{"formula": "L21 Co2FeAl", "case": "Ti substituting for Al (Ti_Al), 1 of 8 replaced", "xc": "DFT (PBEsol)", "density of states within about 0.4 eV of the Fermi level [states/eV per atom]": 0.553, "net spin moment of the cell [μB]": 40.06, "largest spin moment on one atom [μB]": 2.757}